{"formula": "orthorhombic Rh2Si", "sg": "Pnma", "case": "Rh-rich by 0.2 at.%", "xc": "RPBE + dilute-defect thermodynamics", "remark": "the same calculation in r2SCAN missed its lab check on diffusion in compounds", "effective activation energy for Rh vacancy-mediated diffusion along the a axis at 300 °C (formation + migration) [eV]": 3.18, "effective activation energy for Si vacancy-mediated diffusion along the a axis at 300 °C (formation + migration) [eV]": 2.90, "Q_eff ∥ a (300 °C, Si antisite-vacancy pair, formation + migration) [eV]": 6.59, "Ea,eff(Rh_i, ∥a, 300 °C), formation plus migration [eV]": 3.89, "Ea,eff(Si_i, ∥a, 300 °C), formation plus migration [eV]": 5.22}